Calculated properties

Compound, Symmetry, Functional, C46 [GPa]
La4Co3C5, C2/m, r2SCAN, 3.1